According to r2SCAN+U, SrMoO3 (P21/m) has an elastic constant C46 of -3.9 GPa. According to r2SCAN+U, the potassium chromium titanium oxide KCr2TiO8 (C2/m) has an on-site magnetic moment m_Cr of 0.40 Bohr magnetons and an on-site magnetic moment m_Ti of 0.19 Bohr magnetons.